PBEsol ΔSCF on r²SCAN+rVV10 geometries predicts that a surface Ru atom (bonded to 9 Ru, and to O of the adsorbate; 1.2 Å below the adsorbate-free surface's top heavy atom) beside intact adsorbed acetone on 0.25 ML O(hcp)/Ru(0001)-(2×2) (coverage = 0.99/nm2) has a BE(Ru 3d5/2) relative to the Fermi edge with single-line experimental calibration of 279.80 eV and a Ru 3d5/2 chemical shift referenced to the substrate's own Ru 3d5/2 line of -0.19 eV.